First-principles data

Calculations on C<sub>12</sub>H<sub>4</sub>F<sub>4</sub>Cl<sub>2</sub>O<sub>2</sub> in P-1 (P = 3 GPa) with r2SCAN+D3(BJ) yield a volume of 11 Å³/atom.